Crystal & Case & Theory & Result \\
\hline
H-passivated Si0.5Ge0.5(100)-2×1 (one H on every dimer atom) after an uptake of 3.3 HCl/nm² & recoil ejection of SiCl3 from the surface, single 4.139 eV recoil event, entire SiCl3 fragment knocked perpendicularly away from the surface, initially held by 1 Si–Ge bond with its Si atom 1.19 Å lower than the highest atom, lateral cell area 1.22 nm², 0 K & r2SCAN molecular dynamics & force pulling the SiCl3 fragment back toward the surface at 22.79 fs 1.86 eV/Å; force pulling the SiCl3 fragment back toward the surface at 46.99 fs 1.90 eV/Å; force pulling the SiCl3 fragment back toward the surface at 75.59 fs 1.78 eV/Å; force pulling the SiCl3 fragment back toward the surface at 112.99 fs 1.44 eV/Å; force pulling the SiCl3 fragment back toward the surface at 170.19 fs 0.41 eV/Å \\
p(2×2)-reconstructed Si(100) slab (initially adsorbate-free, tilted dimers) with Cl added at a surface density of 10.2 nm⁻² & recoil ejection of SiCl3 from the surface, recoil: 3.347 eV to whole SiCl3, direction: outward normal, surface attachment: 1 Si-Si bond, depth of group's Si below highest atom: 1.03 Å, cell: 1.18 nm², temperature: 0 K, one trajectory & r2SCAN molecular dynamics & force pulling the SiCl3 fragment back toward the surface at 23.68 fs 1.83 eV/Å; force pulling the SiCl3 fragment back toward the surface at 55.48 fs 2.02 eV/Å; force pulling the SiCl3 fragment back toward the surface at 91.25 fs 1.74 eV/Å; force pulling the SiCl3 fragment back toward the surface at 158.82 fs 0.33 eV/Å \\